Computed values

ordered CdSiP₁.₅Sb₀.₅ (#5) was studied in DFT-HSE06, where its calculated minimum direct band gap equals 1.487 eV and its mh* (harmonic average over directions) equals 0.224 m_e.
Within DFT-PBEsol, ordered Ba₀.₅Sr₀.₅Te (#166) (+3% [112̄0] uniaxial strain) is found to have a calculated minimum direct band gap of 1.939 eV.
SrZn₂As₂ (#139) was studied in DFT-HSE06, where its calculated minimum direct band gap equals 1.188 eV.
MgCdZnO₃ (#8) was studied in DFT-PBEsol, where its calculated minimum direct band gap equals 0.816 eV.
Within DFT-HSE06, SnSi₂ (#141) (biaxial ε∥ = -1.5%, (001) plane) is found to have a calculated minimum direct band gap of 0.690 eV.
GaTaO₄ (#12) (using the InTaO₄ cell parameters) was studied in r2SCAN+rVV10, where its calculated minimum direct band gap equals 4.430 eV.
Within DFT-HSE06, ordered In₀.₅Al₀.₂₅Ga₀.₂₅Se (#1) (biaxial ε∥ = -1.6%, (001) plane) is found to have a calculated minimum direct band gap of 1.217 eV.
Ag₂CS₃ (#11) was studied in r2SCAN+D3(BJ) (remark: doubtful: the gap is so narrow that the bands may be crossed or inverted), where its calculated minimum direct band gap equals 0.567 eV.
LiIn2NbO6 (R3) was studied in DD-r2SCANH, where its calculated minimum direct band gap equals 5.516 eV.
Within DFT-HSE06, FrAlS2 (C2/c) (on the lattice of FrGaS2) is found to have a calculated minimum direct band gap of 4.119 eV.
YInSe2 (R3m) was studied in rVV10, where its calculated minimum direct band gap equals 1.597 eV.
GaAs (#136) (biaxial ε∥ = +2.4%, (001) plane) was studied in DFT-r2SCAN, where its calculated minimum direct band gap equals 0.704 eV. As measured, unstrained GaAs (F-43m) has a band gap of 1.42 eV (300 K, bulk).
ordered Sn₀.₁₂₅Si₀.₈₇₅ (#115) (biaxial ε∥ = -0.5%, (001) plane) was studied in DFT (LDA), where its calculated minimum direct band gap equals 0.347 eV.
CsB₃S₅ (#1) was studied in DFT-HSE06, where its calculated minimum direct band gap equals 3.522 eV.
Ba₂CuAgCd₂S₅ (#8) (biaxial ε∥ = +1.5%, (001) plane) was studied in r2SCANh+SOC, where its calculated minimum direct band gap equals 1.924 eV, its energy difference ΔE with respect to the unstrained lattice equals 3.129 meV atom⁻¹ and its mean in-plane stress (negative in compression) equals 1.374 GPa.
Within GW (G0W0 from LDA), AgScO₂ (#194) is found to have a calculated minimum direct band gap of 4.074 eV.
AlIn3NP3 (Cm) was studied in DFT-r2SCAN (remark: doubtful: the gap is so narrow that the bands may be crossed or inverted), where its calculated minimum direct band gap equals 0.100 eV.
Within DD-r2SCANH, Sr4SSe3 (Pmmm) is found to have a calculated minimum direct band gap of 3.921 eV.
ordered Sn₀.₂Ge₀.₈Se₀.₈Te₀.₂ (#160) (biaxial ε∥ = +1.5%, (0001) plane) was studied in B3PW91, where its calculated minimum direct band gap equals 1.150 eV.
NaSrBi (#216) was studied in PBEsol+D3, where its calculated minimum direct band gap equals 1.075 eV.
Within DFT-HSE06, LiLa₂CuO₂Te₂ (#115) is found to have a calculated minimum direct band gap of 2.746 eV and a mh* (harmonic average over directions) of 0.464 m_e.
CsNaCl2 (P4/nmm) was studied in DFT-HSE06, where its calculated minimum direct band gap equals 6.104 eV.
K3AgZn2Se4 (Cm) was studied in DFT-r2SCAN, where its calculated minimum direct band gap equals 1.874 eV.
O3-LiCoO₂ (under uniaxial strain of +3.6% in the [11̄00] direction, other dimensions fixed) was studied in DFT-HSE06, where its calculated minimum direct band gap equals 4.234 eV.